First-principles data

Q: What does r2SCAN+U give for SnV(PO4)2 (space group P2_1/m, monoclinic)?
A: The mean field temperature is 12 K.

Q: What does r2SCAN+U give for Eu(H2SO4)2(HSO4)2 (space group P-1, triclinic)?
A: The mean field temperature is 0.68 K, the Curie Weiss temperature is 0.68 K and the magnon bandwidth is 0.10 meV.

Task: estimate the DFT-r2SCAN result for Ti3Mn2Co (space group P4/mmm, tetragonal).
Answer: mean field temperature 772 K

Q: What does DFT-r2SCAN give for Ti6MnTe2 (space group P-62m, hexagonal)?
A: The mean field temperature is 735 K, the Curie Weiss temperature is 735 K, the magnon bandwidth is 213 meV, the spin wave stiffness is 674 meV Å² and the exchange stiffness is 4.9 pJ/m.

Task: estimate the DFT-r2SCAN result for SrY(BO3)2 (space group R-3, rhombohedral).
Answer: mean field temperature 141 K, Curie Weiss temperature 141 K, magnon bandwidth 639 meV, spin wave stiffness 411 meV Å² and exchange stiffness 1.2 pJ/m

Q: What does DFT-r2SCAN give for ScTi2 (space group Cmcm) (remark: The state that began with all its spins parallel has moments of quite other sizes and reversed spins on Ti2, and lies 18 meV per spin above this order in r2SCAN, which is far less than spins in those directions do in the model. So its spins don't follow the model, and none of these values can be relied on)?
A: The mean field temperature is 635 K, the magnon bandwidth is 420 meV and the fastest magnon speed is 160 km/s.

Task: estimate the DFT-r2SCAN result for Fe2GeO5 (space group Cmcm, orthorhombic).
Answer: mean field temperature 565 K, Curie Weiss temperature -641 K, magnon bandwidth 63 meV, fastest magnon speed 30 km/s and slowest magnon speed 4.2 km/s

Task: estimate the DFT-r2SCAN result for Sc3FeGa3Sn2 (space group P-62m, hexagonal) (remark: The state that began with all its spins parallel has lost its moments, and lies 38 meV per spin above this order in r2SCAN, which is far less than parallel spins do in the model. So its spins don't follow the model, and none of these values can be relied on).
Answer: mean field temperature 478 K

Q: What does DFT-r2SCAN give for CsCr3Se3 (space group P6_3/m, hexagonal)?
A: The mean field temperature is 899 K and the fastest magnon speed is 67 km/s.

Q: What does DFT-r2SCAN give for CuInTi4Se8 (space group R3m, rhombohedral)?
A: The mean field temperature is 601 K, the Curie Weiss temperature is 437 K, the magnon bandwidth is 502 meV and the fastest magnon speed is 4.4 km/s.

Task: estimate the DFT-r2SCAN result for CrIr3 (space group P6_3/mmc, hexagonal).
Answer: mean field temperature 352 K, Curie Weiss temperature 352 K and magnon bandwidth 155 meV

Q: What does DFT-r2SCAN give for BaNi2Cu (space group R3m)?
A: The mean field temperature is 186 K, the Curie Weiss temperature is 185 K and the magnon bandwidth is 525 meV.

Q: What does DFT-r2SCAN give for Y3BeCrS7 (space group P6_3, hexagonal)?
A: The mean field temperature is 200 K and the Curie Weiss temperature is -172 K.

Q: What does DFT-r2SCAN give for MgMn3CrO8 (space group C2/m, monoclinic)?
A: The mean field temperature is 210 K and the Curie Weiss temperature is -128 K.

Task: estimate the DFT-r2SCAN result for Ba4NiFe3O12 (space group R-3m).
Answer: mean field temperature 427 K and Curie Weiss temperature 415 K

Q: What does DFT-r2SCAN give for Tl5Mn3Cl12 (space group P-62m, hexagonal)?
A: The mean field temperature is 78 K, the Curie Weiss temperature is 78 K, the magnon bandwidth is 13 meV, the spin wave stiffness is 58 meV Å² and the exchange stiffness is 0.62 pJ/m.

Task: estimate the DFT-r2SCAN result for SrFeO2Br (space group C2/m, monoclinic).
Answer: mean field temperature 501 K and Curie Weiss temperature -500 K

Task: estimate the DFT-r2SCAN result for Sr4FeSnO8 (space group P4/mmm, tetragonal).
Answer: mean field temperature 740 K and Curie Weiss temperature 735 K

Task: estimate the DFT-r2SCAN result for C10H8MnN14 (space group P-1).
Answer: mean field temperature 130 K, Curie Weiss temperature -108 K, magnon bandwidth 8.1 meV and fastest magnon speed 4.6 km/s

Task: estimate the DFT-r2SCAN result for RbCr3S3 (space group P6_3/m, hexagonal).
Answer: mean field temperature 780 K, magnon bandwidth 196 meV and slowest magnon speed 6.8 km/s

Task: estimate the DFT-r2SCAN result for magnesium ferrite (space group C2/m, monoclinic).
Answer: mean field temperature 263 K and Curie Weiss temperature -335 K

Task: estimate the DFT-r2SCAN result for iron orthotantalate (space group C2/m, monoclinic).
Answer: mean field temperature 405 K

Task: estimate the r2SCAN+U result for EuMg3SiN4 (space group I4_1/a, tetragonal).
Answer: mean field temperature 37 K, Curie Weiss temperature 37 K, magnon bandwidth 5.1 meV, spin wave stiffness 5.1 meV Å² and exchange stiffness 0.13 pJ/m

Task: estimate the DFT-r2SCAN result for CuMn2F9 (space group C2/m, monoclinic).
Answer: mean field temperature 371 K, Curie Weiss temperature 371 K, magnon bandwidth 99 meV, spin wave stiffness 300 meV Å² and exchange stiffness 4.4 pJ/m